First-principles data

We ran GGA-PBE on Nb6SiC2N3 (space group #38) (uniaxial strain ε = +1.6% along [001]) and found that its density of states within about 0.4 eV of the Fermi level is 0.518 states/eV per atom, its energy relative to the unstrained cell is 2.150 meV/atom and its uniaxial stress, positive in tension is 3.615 GPa.

When ordered Zr0.5Ti0.5Si (space group #6) is calculated with WC, the density of states within about 0.4 eV of the Fermi level is 0.368 states/eV per atom.

We ran SCAN on ZrWO4 (space group Pc) and found that its density of states within about 0.4 eV of the Fermi level is 0.349 states/eV per atom.

When Hf3WO8 (space group Pmmm) is calculated with WC (remark: doubtful), the density of states within about 0.4 eV of the Fermi level is 0.392 states/eV per atom.

When Fe3Co6GeSi2 (space group #164) is calculated with GGA-PBEsol, the density of states within about 0.4 eV of the Fermi level is 0.721 states/eV per atom, the spin polarisation near the Fermi level is -45.04 % and the largest spin moment on one atom is 2.756 μB.

We ran GGA-PBEsol on ScNi6AsP3 (space group #187) (uniaxial strain ε = -2.4% along [0001]) and found that its density of states within about 0.4 eV of the Fermi level is 0.566 states/eV per atom.

When HfAg3 (space group #194) is calculated with r²SCAN, the density of states within about 0.4 eV of the Fermi level is 0.866 states/eV per atom.

When μ-Ta6Co7 (strained +4.5% in shear between [11-20] and [1-100]) is calculated with GGA-PBEsol, the density of states within about 0.4 eV of the Fermi level is 1.117 states/eV per atom, the energy relative to the unstrained cell is 10.88 meV/atom and the shear stress is 5.878 GPa.